| crystal | space group | functional | result |
|---|---|---|---|
| Y-Pd-In compound Y2Pd2In | Immm, #71 | r2SCAN meta-GGA | computed band gap E_g 0.00 eV |
| MoSe4At | P-1, #2 | r²SCAN+rVV10 | energy above the ground-state hull 27 meV atom⁻¹; volumetric mass density 6.11 g/cm^3; formation energy with SOC -0.342 eV atom⁻¹ |